Simulation summary

the reaction Ru(C6H6)(chd)(g) + 2 SiHCl3(g) → RuSi(s) + 2 C6H6(g) + SiCl4(g) + H2(g) + 2 HCl(g) (chd: 1,3-cyclohexadiene) was studied in RPBE//rev-vdW-DF2 (remark: this method missed its lab check, putting depositions too far uphill), where its electronic reaction energy equals -1.01 eV, its reaction free energy with each gas at 1 bar (200 °C) equals -3.08 eV, its reaction free energy with each gas at 1 bar (300 °C) equals -3.46 eV and its reaction free energy with each gas at 1 bar (400 °C) equals -3.83 eV.
Within rev-vdW-DF2, the reaction 3/2 TiSi(s) + SiH3Cl(g) → 5/4 TiSi2(s) + 1/4 TiCl4(g) + 3/2 H2(g) (remark: this method missed its lab check, putting depositions too far uphill) is found to have an electronic reaction energy of -0.41 eV, a reaction free energy with each gas at 1 bar (200 °C) of -0.79 eV, a reaction free energy with each gas at 1 bar (300 °C) of -0.86 eV and a reaction free energy with each gas at 1 bar (400 °C) of -0.93 eV.
the reaction 31 NiCp(NO)(g) + 6 Si2Cl6(g) + 67/2 H2(g) → Ni31Si12(s) + 31 CpH(g) + 31 NO(g) + 36 HCl(g) was studied in r2SCAN+rVV10//rev-vdW-DF2 (remark: this method missed its lab check, putting depositions too far uphill), where its electronic reaction energy equals 32.81 eV, its reaction free energy with each gas at 1 bar (200 °C) equals 9.97 eV, its reaction free energy with each gas at 1 bar (300 °C) equals 5.14 eV and its reaction free energy with each gas at 1 bar (400 °C) equals 0.44 eV.
Within r2SCAN+rVV10//rev-vdW-DF2, the reaction Ru(EtCp)2(g) + CH3OH(g) → Ru(s) + 2 EtCpH(g) + HCHO(g) (EtCpH: 1-ethylcyclopentadiene) (remark: this method missed its lab check, putting depositions too far uphill) is found to have an electronic reaction energy of 1.53 eV, a reaction free energy with each gas at 1 bar (200 °C) of 0.44 eV, a reaction free energy with each gas at 1 bar (300 °C) of 0.25 eV and a reaction free energy with each gas at 1 bar (400 °C) of 0.05 eV.
the reaction [ScCl3]2(g) → 2 ScCl3(s) was studied in RPBE//rev-vdW-DF2 (remark: this method missed its lab check, putting depositions too far uphill), where its electronic reaction energy equals -0.75 eV, its reaction free energy with each gas at 1 bar (200 °C) equals 0.51 eV, its reaction free energy with each gas at 1 bar (300 °C) equals 0.75 eV and its reaction free energy with each gas at 1 bar (400 °C) equals 1.00 eV.
Within rev-vdW-DF2, the reaction Mo((CH3)3CN)2(N(CH3)2)2(g) + 4 O2(g) → Mo(s) + 2 CH3C(CH2)CH3(g) + 4 CO2(g) + 7 H2(g) + 2 N2(g) (remark: this method missed its lab check, putting depositions too far uphill) is found to have an electronic reaction energy of -12.03 eV, a reaction free energy with each gas at 1 bar (200 °C) of -19.77 eV, a reaction free energy with each gas at 1 bar (300 °C) of -21.06 eV and a reaction free energy with each gas at 1 bar (400 °C) of -22.37 eV.
the reaction 5 AlH3(N(CH3)3)(g) + TiF4(g) → Al3Ti(s) + 2 AlHF2(g) + 5 N(CH3)3(g) + 13/2 H2(g) was studied in optB88-vdW//rev-vdW-DF2 (remark: this method missed its lab check, putting depositions too far uphill), where its electronic reaction energy equals 0.51 eV, its reaction free energy with each gas at 1 bar (200 °C) equals -4.22 eV, its reaction free energy with each gas at 1 bar (300 °C) equals -5.13 eV and its reaction free energy with each gas at 1 bar (400 °C) equals -6.05 eV.
the overall reaction NbCl₅(g) + (9/2) SiH₃CH₃(g) = NbSi₂(s) + (5/2) SiCl₂(g) + (27/4) H₂(g) + (9/2) CH₃(g) was studied in rev-vdW-DF2 (remark: this method missed its lab check, putting depositions too far uphill), where its electronic reaction energy equals 10.97 eV, its reaction free energy with each gas at 1 bar (200 °C) equals 5.03 eV, its reaction free energy with each gas at 1 bar (300 °C) equals 3.97 eV and its reaction free energy with each gas at 1 bar (400 °C) equals 2.90 eV.
Within r2SCAN+rVV10//rev-vdW-DF2, the reaction WF6(g) + 5 SiH3N(CH3)2(g) → WSi2(s) + 5 HN(CH3)2(g) + 3 SiF2(g) + 5 H2(g) (remark: this method missed its lab check, putting depositions too far uphill) is found to have an electronic reaction energy of 0.30 eV, a reaction free energy with each gas at 1 bar (200 °C) of -4.02 eV, a reaction free energy with each gas at 1 bar (300 °C) of -4.92 eV and a reaction free energy with each gas at 1 bar (400 °C) of -5.80 eV.
Within r2SCAN+rVV10//rev-vdW-DF2, the reaction Ti(CH3CH(CH3)O)4(g) + 1/2 [AlCl3]2(g) + 7/2 H2(g) → TiAl(s) + 4 CH3CH(CH3)OH(g) + 3 HCl(g) (remark: this method missed its lab check, putting depositions too far uphill) is found to have an electronic reaction energy of 7.35 eV, a reaction free energy with each gas at 1 bar (200 °C) of 5.94 eV, a reaction free energy with each gas at 1 bar (300 °C) of 5.58 eV and a reaction free energy with each gas at 1 bar (400 °C) of 5.25 eV.
the reaction TiBr₄(g) + 4 SiH₃N(CH₃)₂(g) → TiSi₂(s) + 4 CH₃NCH₂(g) + 2 SiBr₂(g) + 8 H₂(g), per TiBr₄ consumed was studied in rev-vdW-DF2 (remark: this method missed its lab check, putting depositions too far uphill), where its electronic reaction energy equals 8.31 eV, its reaction free energy with each gas at 1 bar (200 °C) equals 1.83 eV, its reaction free energy with each gas at 1 bar (300 °C) equals 0.70 eV and its reaction free energy with each gas at 1 bar (400 °C) equals -0.45 eV.
the reaction 8 Al(CH3CH(CH2)CH3)3(g) + TaCl5(g) → Al3Ta(s) + 5 Al(CH3CH(CH2)CH3)2Cl(g) + 14 CH3C(CH2)CH3(g) + 7 H2(g) was studied in optB88-vdW//rev-vdW-DF2 (remark: this method missed its lab check, putting depositions too far uphill), where its electronic reaction energy equals 7.02 eV, its reaction free energy with each gas at 1 bar (200 °C) equals -7.12 eV, its reaction free energy with each gas at 1 bar (300 °C) equals -9.65 eV and its reaction free energy with each gas at 1 bar (400 °C) equals -12.18 eV.
the reaction 8 AlH3(N(CH3)3)(g) + RuCl2(CO)3(g) → RuAl6(s) + 2 AlCl(g) + 8 N(CH3)3(g) + 3 CO(g) + 12 H2(g) was studied in r2SCAN+rVV10//rev-vdW-DF2 (remark: this method missed its lab check, putting depositions too far uphill), where its electronic reaction energy equals 1.85 eV, its reaction free energy with each gas at 1 bar (200 °C) equals -8.39 eV, its reaction free energy with each gas at 1 bar (300 °C) equals -10.36 eV and its reaction free energy with each gas at 1 bar (400 °C) equals -12.34 eV.
Within rev-vdW-DF2, the reaction Al(C2H5)3(g) → 1/4 Al4C3(s) + 3/2 C(s) + 15/4 CH4(g) (remark: this method missed its lab check, putting depositions too far uphill) is found to have an electronic reaction energy of -2.50 eV, a reaction free energy with each gas at 1 bar (200 °C) of -4.00 eV, a reaction free energy with each gas at 1 bar (300 °C) of -4.27 eV and a reaction free energy with each gas at 1 bar (400 °C) of -4.53 eV.
Within RPBE//rev-vdW-DF2, the reaction 2 RuCp2(g) + 3 SiH4(g) → Ru2Si3(s) + 10 C2H2(g) + 6 H2(g) (remark: this method missed its lab check, putting depositions too far uphill) is found to have an electronic reaction energy of 16.39 eV, a reaction free energy with each gas at 1 bar (200 °C) of 7.21 eV, a reaction free energy with each gas at 1 bar (300 °C) of 5.51 eV and a reaction free energy with each gas at 1 bar (400 °C) of 3.79 eV.
the reaction Co(acac)2(g) + 2/3 Si3H8(g) → CoSi2(s) + 2 CH3CCH(g) + 2 HCHO(g) + 2 CO(g) + 11/3 H2(g) (acac: acetylacetonate) was studied in optB88-vdW//rev-vdW-DF2 (remark: this method missed its lab check, putting depositions too far uphill), where its electronic reaction energy equals 6.77 eV, its reaction free energy with each gas at 1 bar (200 °C) equals 0.47 eV, its reaction free energy with each gas at 1 bar (300 °C) equals -0.66 eV and its reaction free energy with each gas at 1 bar (400 °C) equals -1.80 eV.
the reaction Co(CH2CHCH2)(CO)3(g) + SiH3Cl(g) → CoSi(s) + 1/2 C2H4(g) + C2H2(g) + 3 CO(g) + 3/2 H2(g) + HCl(g) was studied in optB88-vdW//rev-vdW-DF2 (remark: this method missed its lab check, putting depositions too far uphill), where its electronic reaction energy equals 4.38 eV, its reaction free energy with each gas at 1 bar (200 °C) equals 0.76 eV, its reaction free energy with each gas at 1 bar (300 °C) equals 0.09 eV and its reaction free energy with each gas at 1 bar (400 °C) equals -0.57 eV.
Within r2SCAN+rVV10//rev-vdW-DF2, the reaction 3 Mo(PF3)6(g) + 2 SiH2Cl2(g) → Mo3Si(s) + SiCl4(g) + 18 PF3(g) + 2 H2(g) (remark: this method missed its lab check, putting depositions too far uphill) is found to have an electronic reaction energy of 11.57 eV, a reaction free energy with each gas at 1 bar (200 °C) of -1.98 eV, a reaction free energy with each gas at 1 bar (300 °C) of -4.51 eV and a reaction free energy with each gas at 1 bar (400 °C) of -7.00 eV.
Within RPBE//rev-vdW-DF2, the overall reaction MoCl₅(g) + (13/4) SiH₃N(CH₃)₂(g) = MoSi₂(s) + (5/4) SiCl₄(g) + (13/4) CH₃NCH₂(g) + (13/2) H₂(g) (remark: this method missed its lab check, putting depositions too far uphill) is found to have an electronic reaction energy of -0.49 eV, a reaction free energy with each gas at 1 bar (200 °C) of -4.90 eV, a reaction free energy with each gas at 1 bar (300 °C) of -5.66 eV and a reaction free energy with each gas at 1 bar (400 °C) of -6.43 eV.
Within optB88-vdW//rev-vdW-DF2, the reaction Ni(tmeda)Cl2(g) + 5/6 Si3H8(g) → NiSi2(s) + tmeda(g) + 1/2 SiCl4(g) + 10/3 H2(g) (tmeda: tetramethylethylenediamine) (remark: this method missed its lab check, putting depositions too far uphill) is found to have an electronic reaction energy of -2.07 eV, a reaction free energy with each gas at 1 bar (200 °C) of -3.88 eV, a reaction free energy with each gas at 1 bar (300 °C) of -4.21 eV and a reaction free energy with each gas at 1 bar (400 °C) of -4.54 eV.
Within r2SCAN+rVV10//rev-vdW-DF2, the reaction 2 Ni(tmeda)Cl2(g) + 4 Si2Cl6(g) → Ni2Si(s) + 2 tmeda(g) + 7 SiCl4(g) (tmeda: tetramethylethylenediamine) (remark: this method missed its lab check, putting depositions too far uphill) is found to have an electronic reaction energy of -2.55 eV, a reaction free energy with each gas at 1 bar (200 °C) of -4.83 eV, a reaction free energy with each gas at 1 bar (300 °C) of -5.23 eV and a reaction free energy with each gas at 1 bar (400 °C) of -5.62 eV.
the reaction Rh(cod)Cp(g) + 1/9 (CH3)3CNH2(g) → Rh(s) + 5/6 cod(g) + 7/6 CpH(g) + 5/18 CH3CCH(g) + 1/9 HCN(g) (cod: 1,5-cyclooctadiene) was studied in RPBE//rev-vdW-DF2 (remark: this method missed its lab check, putting depositions too far uphill), where its electronic reaction energy equals 0.86 eV, its reaction free energy with each gas at 1 bar (200 °C) equals -0.41 eV, its reaction free energy with each gas at 1 bar (300 °C) equals -0.65 eV and its reaction free energy with each gas at 1 bar (400 °C) equals -0.89 eV.
Within r2SCAN+rVV10//rev-vdW-DF2, the reaction 1/2 [Al(N(CH3)2)3]2(g) + 1/3 [CuI]3(g) → Cu(s) + Al(N(CH3)2)2I(g) + CH3NCH2(g) + 1/2 H2(g) (remark: this method missed its lab check, putting depositions too far uphill) is found to have an electronic reaction energy of 1.58 eV, a reaction free energy with each gas at 1 bar (200 °C) of 0.06 eV, a reaction free energy with each gas at 1 bar (300 °C) of -0.22 eV and a reaction free energy with each gas at 1 bar (400 °C) of -0.49 eV.
Within optB88-vdW//rev-vdW-DF2, the reaction 31 Mo(s) + Mo((CH3)3CN)2(N(CH3)2)2(g) → 12 Mo2C(s) + 4 Mo2N(s) + 15 H2(g) (remark: this method missed its lab check, putting depositions too far uphill) is found to have an electronic reaction energy of -5.37 eV, a reaction free energy with each gas at 1 bar (200 °C) of -16.71 eV, a reaction free energy with each gas at 1 bar (300 °C) of -18.32 eV and a reaction free energy with each gas at 1 bar (400 °C) of -19.98 eV.